O4SiTi (F-43m, No. 216), 5 GPa | PBE | calculated E_gap: 4.2 eV
Cu3Pd3Sn2 (R-3m, No. 166), 8 GPa | r2SCAN | average volume per atom: 14 A^3/atom